Ge(110), with one H on each top Ge atom, after adsorbing 1.5 HCl per nm², 1.36 nm² cell / r2SCAN+rVV10 (remark: a rebuilt layer, which a real surface needn't reach) / mean atoms-in-molecules (AIM) charge by Bader partitioning for added Cl with Ge coordination number 1: -0.58 e / mean length of the Cl-Ge bonds formed by added Cl with Ge coordination number 1: 2.209 angstrom
low-cristobalite SiO2(101) (single-silanol coverage: 4.9 nm⁻²), band of the Si-O stretch of OH bonded to Hf and Si (one mode per cell) at the reacting site after the step O-HfBr3* + H2O → O-HfBr2(OH)* + HBr (earlier: HfBr4 binds at O-H and loses Br as HBr), lateral cell size 1.6 nm² / rev-vdW-DF2 (remark: such values missed their lab check in r2SCAN+rVV10; the product may have lower forms) / harmonic vibrational frequency: 844 cm⁻¹
W(110) (clean surface), W atom (in F4W; bonded to 4 F, and to W of the surface) of the adsorbed product of the step WF5* → WF4* + F* (earlier: WF6 dissociates at its bond to F), θ = 0.88 nm⁻² / PBEsol ΔSCF on r2SCAN+rVV10 geometries (remark: not checked against measurements; the product may have lower forms; less sure for a transition metal in a compound) / EB(W 4f7/2) + Φ(adsorbate-free surface) − EB(W 4f7/2 of W bonded to 6 F in gas-phase WF6): -7.46 eV
monoclinic ZrO2, substitutional Si on the Zr site neighboring a vacancy on the O sublattice, C1-symmetric defect at the 3-fold O site, q = 0 / HSE06 at r2SCAN's lattice / mean Si–O distance (defect Si to 2 O neighbours): 1.707 angstrom
bare GaN(10-10), reaction SiH2Cl2(g) → SiH2Cl* + Cl* (dissociative adsorption; SiH2Cl goes to the Ga atom and Cl to the N atom) at two top atoms that face each other across a trough (bare Ga and bare N), 1.32 nm² slab cell / HSE06-D3(BJ)//r2SCAN+rVV10 (remark: r2SCAN+rVV10 missed its lab check on barriers; a lower path may exist) / energy barrier measured from the adsorbed state: 2.83 eV / ΔETS with reactants at infinite separation as reference: 1.97 eV / activation energy for the back reaction: 1.14 eV / Ea,overall (largest energy increase from any state to a later one): 2.83 eV
decomposition of adsorbed cyclo[CH2CH2CHCHCH] to adsorbed cyclopentadiene and adsorbed H on Rh(100) / rev-vdW-DF2 (remark: this method missed its lab check) / forward activation barrier from the adsorbed reactant: 0.20 eV
antiferrodistortive SrTiO3, substitutional Pt on the Ti site, net spin moment: 0 μB for charge 0, 1 μB for charge -1 / HISS + one-dimensional multiphonon theory with HSE06 coupling (remark: depends on the cell's size; may include a distortion of the host itself; other routes probably dominate; such values missed their lab check badly, and real capture can be far faster) / hole-capture cross section of the -1 charge state at room temperature, direct multiphonon process: 7.9e-24 cm²
Ag(111) (clean), band of the rock of CH3 bonded to Si (the highest in wavenumber of 3 such; 3 modes per cell) at the reacting site after the step SiMe3(NMe2) → SiMe3* + NMe2*, lateral cell size 1.2 nm² / rev-vdW-DF2 (remark: such values missed their lab check in r2SCAN+rVV10; the product may have lower forms) / intensity-weighted band center in the harmonic approximation: 810 cm⁻¹
amorphous In-Zn oxide (In:Zn = 5:1), O atom (bonded to 3 In; 3.11 Å from the defect) at interstitial H (charge +1; as a hydroxyl; nearest metals In at 2.6 Å, In at 2.7 Å, In at 2.7 Å, In at 2.8 Å and In at 2.8 Å) / DFT (r2SCAN) (remark: such values missed their lab check; a learned potential made the glass) / C_Q(¹⁷O): 5.09 MHz / ηQ: 0.27
intermediate in the aqueous oxidation of the Si-C bond of Si(OSiH3)2(OH)-CH3 (a cluster model of a low-k organosilicate) by H2SO5, 3 further explicit waters, etchant at 1 mol/L, its parts already together, multistep oxidation; at this point: adduct / ωB97M-V/SMD//B3LYP-D4 / WBI(Si–C_leaving): 0.82 / intrinsic atomic orbital (IAO) charge on the Si center: 1.77 e / IAO charge on the leaving C: -0.91 e
rhombohedral LaAlO3 in R-3c, Si on Al's site next to interstitial H, in its lowest form at each charge / DD-r2SCAN (remark: rough, as the host's stress is far from linear; not checked against measurements) / P_min (q = 0), lowest principal value of the elastic dipole tensor Pij (P > 0 for expansion): -6.6 eV / intermediate eigenvalue of the elastic dipole tensor in charge state 0 (positive for lattice expansion): 1.3 eV / highest principal component of the elastic dipole tensor, P_max (charge state 0, positive for expansion of the host): 18.6 eV
amorphous indium gallium oxide with an atomic In:Ga ratio of 1:2, Ga atom (neighbours O at 1.84, 1.88 and 1.90 Å; H at 1.51 Å; nearest metal In at 2.85 Å; 1.51 Å from the defect) at an O vacancy holding one H (charge -1; as H on metal; the missing O was bonded to 1 In and 2 Ga; nearest metals Ga at 1.7 Å, Ga at 1.9 Å, In at 2.2 Å, In at 3.2 Å and Ga at 3.5 Å) / r2SCAN ΔSCF (remark: not checked against measurements; a learned potential made the glass; the structure isn't a minimum in HSE06; metals trap two of the electrons, and in HSE06 such forms are almost never as stable as charge +1; without the cell's charged background, about 0.2 eV higher per unit of positive charge) / core-electron binding energy shift ΔCEBE of Ga 2p from the Ga mean in the defect-free film: -0.40 eV
encounter complex for gas-phase conversion of Sc(CH3)2Br and Al(CH3)3 into Sc(CH3)3 and Al(CH3)2Br by ligand exchange, multiplicity = 1 / PBE0-D3(BJ)//ωB97X-D3(BJ) (remark: not checked against measurements) / H_rel (298 K, separated reactants as zero): -178.3 kJ mol⁻¹
AlP (F-43m) with Be replacing 1.56% of the Al atoms (3.8×10²⁰ cm⁻³), periodic neutral impurities, r2SCAN lattice of the undoped host, spin-orbit coupling neglected / LAK on r2SCAN geometries (remark: the same calculation in HSE06 missed its lab check) / optical effective mass of holes m*_opt: 0.688 m_e / bare free-carrier plasmon energy: 0.873 eV
dissociation step *Al(CH3)3 → *Al(CH3)2 + *CH3 on O/Ru(0001) with 9.8 O atoms per nm² already on the surface, simulation cell of 1.02 nm² in the surface plane / RPBE//rev-vdW-DF2 (remark: any barrier to entering the layer is left out; no saddle, as the path falls straight to the products; the top lies below the separated reactants or products) / maximum energy along the proposed reaction path, relative to the gas-phase reactant: -0.19 eV
the aqueous equilibrium [Hf(OH)4(H2O)2] + C5H9NO2 ⇌ [Hf(C5H9NO2)(OH)4(H2O)] + H2O, ligand, in any protonation state: L-prolinate / ωB97M-V/SMD//B3LYP-D4 with 12 explicit outer waters (remark: not checked against measurements, and ωB97M-V/SMD's mean absolute error on binding constants is 2.5 log units) / logarithmic equilibrium constant log K at 25 °C: 2.0 / standard-state reaction Gibbs free energy (25 °C): -11.6 kJ mol⁻¹
an intermediate of the gas-phase insertion MoO2Cl2 + GeH2 → MoO2(GeH2Cl)Cl, singlet, with both the old and the new bonds / PBE0-D3(BJ)//ωB97X-D3(BJ) (remark: not checked against measurements) / H_rel (298 K, separated reactants as zero): -141.1 kJ mol⁻¹
an O vacancy near the interface of HfO2 on Ga-terminated GaAs(001), 0.4 Å into the amorphous HfO2 from interface 2, the lower cation-terminated (001) face of GaAs against HfO2, at a site bonded to 2 Ga + 1 Hf / hybrid DFT (HSE06) (remark: one site in one model; a lower structure may be missing; this method missed its lab check; includes rebonding) / configuration coordinate displacement ΔQ for the +2/0 transition: 12.2 amu^½ Å
Mg atom occupying an Zr site in amorphous Zr41Si11N48, averaged over sites / RPBE on r2SCAN geometries (remark: not checked against measurements; a learned potential made the glass; some hops differ from the host atom's; sites were chosen for an easy hop of the host's atom) / defect-pair binding energy with a neighbouring V_Zr (positive: attractive, negative: repulsive): -0.34 eV / Q − Q_self for the vacancy hop, with Zr as the self-diffusing atom (barrier difference less binding): -1.04 eV
zinc-blende SiGe in F-43m, P on Ge's site next to Sb on Si's site, an ordered alloy, charge +1, spin 1/2, about C3v symmetry, nucleus: Sb with 3 Ge at 2.61 Å and 1 P at 2.76 Å, part of the defect, 2.76 Å from the atom with the most spin / PBEsol on HSE06 geometries (remark: the isotropic part lacks core polarization; in a test radical the isotropic part was over 25% off the all-electron value) / ¹²¹Sb isotropic hyperfine parameter a: 2462 MHz / anisotropic ¹²¹Sb hyperfine constant b (A∥ = a + 2b): 97.2 MHz
monoclinic HfO2, substitutional Lu on the Hf site neighboring substitutional Zr on the Hf site, charge 0, spin 1/2, about C1 symmetry, nucleus: Hf with 7 O at 2.04 to 2.20 Å, 2.11 Å from the atom with the most spin / r2SCAN on HSE06 geometries / Voronoi atomic spin population ρ: -0.015 electrons
amorphous indium gallium oxide with an atomic In:Ga ratio of 1:1, In atom (bonded to 6 O; 2.24 Å from the defect) at an O vacancy (charge +2; the missing O was bonded to 1 In and 2 Ga; nearest metals In at 2.2 Å, Ga at 2.4 Å, Ga at 2.8 Å, In at 2.9 Å and In at 3.4 Å) / DFT (r2SCAN) (remark: not checked against measurements; a learned potential made the glass; includes a lasting rearrangement of the glass; without the cell's charged background, about 0.2 eV higher per unit of positive charge; with the core hole its sign may differ) / In 1s BE shift (initial state only) vs. mean In BE of the defect-free film: -0.12 eV / ΔEB(In 1s, initial state) with respect to the same site in the defect-free cell: -0.17 eV
c-BN, substitutional S on the N site neighboring a vacancy on the B sublattice, charge -1, spin 1/2, about C3v symmetry, nucleus: S with 3 B at 1.84 Å, part of the defect and with the most spin / r2SCAN on HSE06 geometries (remark: the isotropic part lacks core polarization) / isotropic hyperfine parameter a for ³³S: 421 MHz / anisotropic ³³S hyperfine parameter b (A∥ = a + 2b): 32.0 MHz
gas-phase protolysis Pt(MeCp)(CH3)I2 + HI → Pt(MeCp)I3 + CH4 / ωB97M-V//ωB97X-D3(BJ) (remark: this method missed its lab check on activation energies) / ΔH‡(298 K) relative to separated reactants on the singlet surface: 136.7 kJ mol⁻¹